Computed values

Q: What does rev-vdW-DF2 give for the band of the O-H stretch of OH bonded to B and Hf (mixed with the O-H stretch of weakly hydrogen-bonded OH bonded to Si; one mode per cell) at the reacting site after the step B-O-H* + HfCl4 → B-O-HfCl3* + HCl (earlier: BCl3 binds at O-H and loses Cl as HCl, then H2O replaces the grafted group's Cl with OH, releasing HCl (twice)) on alpha-cristobalite SiO2 (101) surface carrying 4.9 × 10¹⁴ single silanols/cm² (cell area 1.6 nm²) (remark: the product may have lower forms)?
A: The average length of the stretching bonds is 0.975 Å.